Computed values

GaAs (F-43m) with Ge on 3.7% of the Ga sites (8.1×10²⁰ cm⁻³), periodic array of neutral dopants, at the undoped r2SCAN lattice, no spin-orbit coupling
functional: HSE06 on r2SCAN geometries
remark: this method missed its lab check
calculated change in E$_{g}$ on adding as many electrons to the undoped host in jellium: -0.040 eV
optical band gap widening (undoped host, same electron concentration, jellium background): 0.783 eV
electron effective mass from the plasma frequency (undoped host in jellium, same n): 0.202 m₀
unscreened plasma energy ħω_p of the undoped host at the same electron density in jellium: 2.36 eV

Fd-3m germanium host with thallium impurities at 3.12% occupancy of the Ge site (1.4×10²¹ cm⁻³), periodic array of neutral dopants, at the undoped r2SCAN lattice, no spin-orbit coupling, conduction band edge taken at L
functional: HSE06 on r2SCAN geometries
remark: this method missed its lab check; the band edge that is followed isn't the host's outermost in this method
calculated band-gap change ΔE$_{g}$ for jellium hole doping of the pure host to the same carrier concentration: -0.017 eV

Fd-3m germanium host with tellurium impurities at 3.12% occupancy of the Ge site (1.4×10²¹ cm⁻³), periodic array of neutral dopants, at the undoped r2SCAN lattice, no spin-orbit coupling, conduction band edge taken at L
functional: HSE06 on r2SCAN geometries
remark: this method missed its lab check; the band edge that is followed isn't the host's outermost in this method
calculated change in E$_{g}$ on adding as many electrons to the undoped host in jellium: -0.057 eV

In-doped SiGe (F-43m, 3.7×10²⁰ cm⁻³, 1.56% of Ge sites substituted), ordered alloy, periodic array of neutral dopants, at the undoped r2SCAN lattice, no spin-orbit coupling
functional: TASK on r2SCAN geometries
remark: the same calculation in HSE06 missed its lab check
calculated band-gap change ΔE$_{g}$ for jellium hole doping of the pure host to the same carrier concentration: 0.009 eV
m*$_{h}$,opt of the undoped host at matched carrier density with jellium compensation: 0.273 m₀
unscreened plasma frequency ħω_p (undoped host, same hole density, compensating jellium): 1.36 eV

Ga-doped SiGe (F-43m, 7.3×10²⁰ cm⁻³, 3.12% of Si sites substituted), ordered alloy, periodic array of neutral dopants, at the undoped r2SCAN lattice, no spin-orbit coupling
functional: LAK on r2SCAN geometries
remark: the same calculation in HSE06 missed its lab check
calculated band-gap change ΔE$_{g}$ for jellium hole doping of the pure host to the same carrier concentration: 0.015 eV
m*$_{h}$,opt of the undoped host at matched carrier density with jellium compensation: 0.335 m₀
unscreened plasma frequency ħω_p (undoped host, same hole density, compensating jellium): 1.74 eV

2H-MoS$_{2}$ (space group P63/mmc) doped with 2.3×10²¹ cm⁻³ rhenium occupying 12.5% of the molybdenum sites, bulk layered crystal, periodic array of neutral dopants, at the undoped r2SCAN+rVV10 lattice, no spin-orbit coupling
functional: TASK on r2SCAN+rVV10 geometries
remark: the same calculation in HSE06 missed its lab check; the band edge that is followed isn't the host's outermost in this method
calculated change in E$_{g}$ on adding as many electrons to the undoped host in jellium: -0.019 eV

zinc-blende SiC (3C, F-43m) with 6.25% P substitution on the C sublattice (3.0×10²¹ dopants/cm³), periodic array of neutral dopants, at the undoped r2SCAN lattice, no spin-orbit coupling
functional: LAK on r2SCAN geometries
remark: the same calculation in HSE06 missed its lab check
calculated change in E$_{g}$ on adding as many electrons to the undoped host in jellium: -0.103 eV
electron effective mass from the plasma frequency (undoped host in jellium, same n): 0.414 m₀
unscreened plasma energy ħω_p of the undoped host at the same electron density in jellium: 3.17 eV

InAs (F-43m) with Si on 3.7% of the In sites (6.6×10²⁰ cm⁻³), periodic array of neutral dopants, at the undoped r2SCAN+rVV10 lattice, no spin-orbit coupling
functional: HSE06 on r2SCAN geometries
remark: this method missed its lab check
calculated change in E$_{g}$ on adding as many electrons to the undoped host in jellium: -0.038 eV

nitrogen-doped 4H-SiC (P6_3mc) containing 1.0×10²¹ cm⁻³ of substitutional N_C (2.08% of that sublattice), periodic array of neutral dopants, site beside 4 Si (quasi-cubic), at the undoped r2SCAN lattice, site symmetry 3m, no spin-orbit coupling
functional: HSE06 on r2SCAN geometries
remark: this method missed its lab check; another form is close in energy, and other methods may prefer it
calculated change in E$_{g}$ on adding as many electrons to the undoped host in jellium: -0.034 eV
electron effective mass from the plasma frequency (undoped host in jellium, same n): 0.416 m₀
unscreened plasma energy ħω_p of the undoped host at the same electron density in jellium: 1.83 eV

hexagonal ZnO (P63mc) with Nb substituting for 6.25% of the Zn atoms (2.6×10²¹ cm⁻³), periodic array of neutral dopants, at the undoped r2SCAN lattice, no spin-orbit coupling
functional: TASK on r2SCAN geometries
remark: the same calculation in HSE06 missed its lab check
calculated change in E$_{g}$ on adding as many electrons to the undoped host in jellium: -0.145 eV
optical band gap widening (undoped host, same electron concentration, jellium background): 1.833 eV
electron effective mass from the plasma frequency (undoped host in jellium, same n): 0.556 m₀
unscreened plasma energy ħω_p of the undoped host at the same electron density in jellium: 2.56 eV

2H-stacked MoSe$_{2}$ (P63/mmc) in which tantalum substitutes for 2% of the molybdenum atoms (impurity density 3.2×10²⁰ cm⁻³), bulk layered crystal, periodic array of neutral dopants, at the undoped r2SCAN+rVV10 lattice, no spin-orbit coupling
functional: r2SCAN on r2SCAN+rVV10 geometries
remark: the same calculation in HSE06 missed its lab check
calculated band-gap change ΔE$_{g}$ for jellium hole doping of the pure host to the same carrier concentration: 0.004 eV
m*$_{h}$,opt of the undoped host at matched carrier density with jellium compensation: 0.963 m₀
unscreened plasma frequency ħω_p (undoped host, same hole density, compensating jellium): 0.680 eV

C-substituted InP (F-43m, P-site dopant fraction 6.25%, dopant concentration 1.2×10²¹ cm⁻³), periodic array of neutral dopants, at the undoped r2SCAN+rVV10 lattice, no spin-orbit coupling
functional: TASK on r2SCAN geometries
remark: the same calculation in HSE06 missed its lab check
calculated band-gap change ΔE$_{g}$ for jellium hole doping of the pure host to the same carrier concentration: 0.030 eV
absorption-edge upshift ΔE (undoped host + jellium, same hole concentration p): 0.529 eV
m*$_{h}$,opt of the undoped host at matched carrier density with jellium compensation: 0.526 m₀
unscreened plasma frequency ħω_p (undoped host, same hole density, compensating jellium): 1.79 eV

Te-doped InP (F-43m, 3.1×10²⁰ cm⁻³, 1.56% of P sites substituted), periodic array of neutral dopants, at the undoped r2SCAN+rVV10 lattice, no spin-orbit coupling
functional: r²SCAN
remark: the same calculation in HSE06 missed its lab check
calculated change in E$_{g}$ on adding as many electrons to the undoped host in jellium: -0.005 eV

Al-substituted SiGe (F-43m, Ge-site dopant fraction 6.25%, dopant concentration 1.5×10²¹ cm⁻³), ordered alloy, periodic array of neutral dopants, at the undoped r2SCAN lattice, no spin-orbit coupling
functional: r²SCAN
remark: the same calculation in HSE06 missed its lab check
calculated band-gap change ΔE$_{g}$ for jellium hole doping of the pure host to the same carrier concentration: 0.032 eV
m*$_{h}$,opt of the undoped host at matched carrier density with jellium compensation: 0.349 m₀
unscreened plasma frequency ħω_p (undoped host, same hole density, compensating jellium): 2.41 eV

InP (F-43m) with Be on 1.56% of the In sites (3.1×10²⁰ cm⁻³), periodic array of neutral dopants, at the undoped r2SCAN+rVV10 lattice, no spin-orbit coupling
functional: LAK on r2SCAN geometries
remark: the same calculation in HSE06 missed its lab check
calculated band-gap change ΔE$_{g}$ for jellium hole doping of the pure host to the same carrier concentration: 0.005 eV
absorption-edge upshift ΔE (undoped host + jellium, same hole concentration p): 0.213 eV
m*$_{h}$,opt of the undoped host at matched carrier density with jellium compensation: 0.539 m₀
unscreened plasma frequency ħω_p (undoped host, same hole density, compensating jellium): 0.886 eV

SiGe (F-43m) with Bi on 6.25% of the Si sites (1.5×10²¹ cm⁻³), ordered alloy, periodic array of neutral dopants, at the undoped r2SCAN lattice, no spin-orbit coupling
functional: LAK on r2SCAN geometries
remark: the same calculation in HSE06 missed its lab check
calculated change in E$_{g}$ on adding as many electrons to the undoped host in jellium: -0.008 eV

cubic SiC (3C, F-43m) doped with 7.6×10²⁰ cm⁻³ Ga (1.56% of the Si sites), periodic array of neutral dopants, at the undoped r2SCAN lattice, no spin-orbit coupling
functional: LAK on r2SCAN geometries
remark: the same calculation in HSE06 missed its lab check
calculated band-gap change ΔE$_{g}$ for jellium hole doping of the pure host to the same carrier concentration: 0.021 eV
m*$_{h}$,opt of the undoped host at matched carrier density with jellium compensation: 0.693 m₀
unscreened plasma frequency ħω_p (undoped host, same hole density, compensating jellium): 1.23 eV

Si-substituted GaAs (F-43m, As-site dopant fraction 6.25%, dopant concentration 1.4×10²¹ cm⁻³), periodic array of neutral dopants, at the undoped r2SCAN lattice, no spin-orbit coupling
functional: r²SCAN
remark: the same calculation in HSE06 missed its lab check
calculated band-gap change ΔE$_{g}$ for jellium hole doping of the pure host to the same carrier concentration: 0.012 eV
absorption-edge upshift ΔE (undoped host + jellium, same hole concentration p): 0.650 eV
m*$_{h}$,opt of the undoped host at matched carrier density with jellium compensation: 0.439 m₀
unscreened plasma frequency ħω_p (undoped host, same hole density, compensating jellium): 2.08 eV

2H-WS$_{2}$ (space group P63/mmc) doped with 2.3×10²¹ cm⁻³ niobium occupying 12.5% of the tungsten sites, bulk layered crystal, periodic array of neutral dopants, at the undoped r2SCAN+rVV10 lattice, no spin-orbit coupling
functional: LAK on r2SCAN+rVV10 geometries
remark: the same calculation in HSE06 missed its lab check
calculated band-gap change ΔE$_{g}$ for jellium hole doping of the pure host to the same carrier concentration: 0.006 eV
m*$_{h}$,opt of the undoped host at matched carrier density with jellium compensation: 0.857 m₀
unscreened plasma frequency ħω_p (undoped host, same hole density, compensating jellium): 1.92 eV

Si-doped InGaZnO$_{4}$ (R3m, 6.25% of Ga sites, 7.7×10²⁰ cm⁻³), crystal with Ga and Zn in separate layers, periodic array of neutral dopants, at the undoped r2SCAN lattice, no spin-orbit coupling
functional: LAK on r2SCAN geometries
remark: the same calculation in HSE06 missed its lab check
calculated change in E$_{g}$ on adding as many electrons to the undoped host in jellium: 0.010 eV
optical band gap widening (undoped host, same electron concentration, jellium background): 0.990 eV
electron effective mass from the plasma frequency (undoped host in jellium, same n): 0.393 m₀
unscreened plasma energy ħω_p of the undoped host at the same electron density in jellium: 1.64 eV

In$_{2}$O$_{3}$ in the Ia-3 structure with 2.08% substitution of O by H (9.5×10²⁰ cm⁻³), periodic array of neutral dopants, at the undoped r2SCAN lattice, no spin-orbit coupling
functional: TASK on r2SCAN geometries
remark: the same calculation in HSE06 missed its lab check
calculated change in E$_{g}$ on adding as many electrons to the undoped host in jellium: -0.053 eV
optical band gap widening (undoped host, same electron concentration, jellium background): 1.084 eV
electron effective mass from the plasma frequency (undoped host in jellium, same n): 0.395 m₀
unscreened plasma energy ħω_p of the undoped host at the same electron density in jellium: 1.83 eV

Si-doped GaAs (F-43m, 8.1×10²⁰ cm⁻³, 3.7% of As sites substituted), periodic array of neutral dopants, at the undoped r2SCAN lattice, no spin-orbit coupling
functional: HSE06 on r2SCAN geometries
remark: this method missed its lab check
calculated band-gap change ΔE$_{g}$ for jellium hole doping of the pure host to the same carrier concentration: -0.024 eV
absorption-edge upshift ΔE (undoped host + jellium, same hole concentration p): 0.465 eV
m*$_{h}$,opt of the undoped host at matched carrier density with jellium compensation: 0.404 m₀
unscreened plasma frequency ħω_p (undoped host, same hole density, compensating jellium): 1.67 eV

2H-WS2 (P63/mmc) with Ta on 12.5% of the W sites (2.3×10²¹ cm⁻³), bulk layered crystal, periodic array of neutral dopants, at the undoped r2SCAN+rVV10 lattice, no spin-orbit coupling
functional: r2SCAN on r2SCAN+rVV10 geometries
remark: the same calculation in HSE06 missed its lab check
calculated band-gap change ΔE$_{g}$ for jellium hole doping of the pure host to the same carrier concentration: 0.021 eV
m*$_{h}$,opt of the undoped host at matched carrier density with jellium compensation: 0.862 m₀
unscreened plasma frequency ħω_p (undoped host, same hole density, compensating jellium): 1.92 eV

2H-stacked WS$_{2}$ (P63/mmc) in which tantalum substitutes for 2% of the tungsten atoms (impurity density 3.7×10²⁰ cm⁻³), bulk layered crystal, periodic array of neutral dopants, at the undoped r2SCAN+rVV10 lattice, no spin-orbit coupling
functional: r2SCAN on r2SCAN+rVV10 geometries
remark: the same calculation in HSE06 missed its lab check
calculated band-gap change ΔE$_{g}$ for jellium hole doping of the pure host to the same carrier concentration: 0.005 eV
m*$_{h}$,opt of the undoped host at matched carrier density with jellium compensation: 0.713 m₀
unscreened plasma frequency ħω_p (undoped host, same hole density, compensating jellium): 0.843 eV